Simulation summary

We ran r2SCAN on P substituting for Si paired with a vacant Si site in beta-silicon nitride (P63/m) (net charge -3 e) (remark: such values missed their lab check) and found that its initial-state N 1s binding-energy shift from the perfect crystal (one atom 1.1 Å from the defect's centre) is -2.61 eV, its initial-state N 1s binding-energy shift from the perfect crystal (one atom 1.8 Å from the defect's centre) is -1.00 eV, its initial-state N 1s binding-energy shift from the perfect crystal (mean over 2 atoms 2.1 Å from the defect's centre) is -0.71 eV, its initial-state Si 2p binding-energy shift from the perfect crystal (one atom 2.7 Å from the defect's centre) is -1.61 eV, its initial-state N 1s binding-energy shift from the perfect crystal (one atom 3.0 Å from the defect's centre) is -3.52 eV and its initial-state Si 2p binding-energy shift from the perfect crystal (mean over 2 atoms 3.0 Å from the defect's centre) is -0.99 eV.
We ran r2SCAN on Al on Si's site next to interstitial H in Si2N2O (Cmc21) (charge 0) (remark: such values missed their lab check) and found that its initial-state N 1s binding-energy shift from the perfect crystal (one atom 1.1 Å from the defect's centre) is 1.54 eV, its initial-state O 1s binding-energy shift from the perfect crystal (one atom 1.9 Å from the defect's centre) is -0.93 eV, its initial-state N 1s binding-energy shift from the perfect crystal (one atom 2.3 Å from the defect's centre) is -0.85 eV, its initial-state Si 2p binding-energy shift from the perfect crystal (one atom 2.4 Å from the defect's centre) is 0.47 eV, its initial-state Si 2p binding-energy shift from the perfect crystal (one atom 2.5 Å from the defect's centre) is 0.46 eV and its initial-state N 1s binding-energy shift from the perfect crystal (one atom 2.7 Å from the defect's centre) is -0.71 eV.
We ran r2SCAN on F substituting for N paired with O substituting for N in wurtzite gallium(III) nitride (net charge +1 e) (remark: such values missed their lab check) and found that its initial-state N 1s binding-energy shift from the perfect crystal (one atom 3.4 Å from the defect's centre) is 0.58 eV, its initial-state N 1s binding-energy shift from the perfect crystal (one atom 3.5 Å from the defect's centre) is 0.58 eV, its initial-state N 1s binding-energy shift from the perfect crystal (mean over 2 atoms 4.0 Å from the defect's centre) is 0.33 eV, its initial-state N 1s binding-energy shift from the perfect crystal (mean over 2 atoms 4.4 Å from the defect's centre) is 0.34 eV and its initial-state N 1s binding-energy shift from the perfect crystal (one atom 4.9 Å from the defect's centre) is 0.36 eV.
We ran r2SCAN on the H interstitial paired with a N self-interstitial in wurtzite aluminum nitride (net charge -2 e) (remark: such values missed their lab check) and found that its initial-state N 1s binding-energy shift from the perfect crystal (one atom 1.2 Å from the defect's centre) is -1.47 eV, its initial-state N 1s binding-energy shift from the perfect crystal (one atom 1.6 Å from the defect's centre) is -1.46 eV, its initial-state N 1s binding-energy shift from the perfect crystal (one atom 2.5 Å from the defect's centre, the lower in value of 2 sorts there) is -1.21 eV, its initial-state N 1s binding-energy shift from the perfect crystal (one atom 2.5 Å from the defect's centre, the higher in value of 2 sorts there) is -1.00 eV, its initial-state N 1s binding-energy shift from the perfect crystal (one atom 2.9 Å from the defect's centre) is -1.32 eV and its initial-state N 1s binding-energy shift from the perfect crystal (one atom 3.0 Å from the defect's centre, the lower in value of 2 sorts there) is -1.23 eV.
We ran r2SCAN on a B antisite on the N site in BN (boron nitride) (F-43m) (net charge +2 e) (remark: such values missed their lab check) and found that its initial-state N 1s binding-energy shift from the perfect crystal (mean over 2 atoms 2.4 Å from the defect's centre, the lower in value of 2 sorts there) is 1.40 eV, its initial-state N 1s binding-energy shift from the perfect crystal (mean over 2 atoms 2.4 Å from the defect's centre, the higher in value of 2 sorts there) is 1.52 eV, its initial-state N 1s binding-energy shift from the perfect crystal (mean over 2 atoms 2.5 Å from the defect's centre) is 1.84 eV, its initial-state N 1s binding-energy shift from the perfect crystal (mean over 2 atoms 2.6 Å from the defect's centre) is 1.13 eV and its initial-state N 1s binding-energy shift from the perfect crystal (mean over 4 atoms 2.7 Å from the defect's centre) is 1.70 eV.